DFT results

## Mo12Ir2PtAl (Pmm2)
PBEsol results
density of electronic states g(E) within roughly 0.4 eV on either side of the Fermi level: 0.879 states/eV per atom

## CuPdRhTi (Pmmm), neutral Ti vacancy, 32-atom supercell
r²SCAN results
density of electronic states g(E) within roughly 0.4 eV on either side of the Fermi level: 0.410 states/eV per atom